Formula & Space group & Theory & Remark & Formation energy referenced to the R3̄m phases of CaNi₄O₈ and CaNi₄S₈ [meV atom⁻¹] \\
\hline
CaNi4S4O4 & C2/m & HSE & doubtful: the cell and its end members may not have kept one structure & 27.28 \\